DFT results

formula & space group & theory & V/N [Å^3/atom] \\
\hline
Zr₅As₄ & P6₃/mcm, no. 193 & DFT-r2SCAN & 18.9 \\
CoRuP₂ & P2₁/m, no. 11 & DFT-PBEsol & 12.4 \\
Hf₃Zr₃PtPd & R3, no. 146 & DFT-HSE06 & 20.0 \\
Mo₅Ge₃ & I4/mcm, no. 140 & PET-OMat-S (machine-learned potential) & 15.3 \\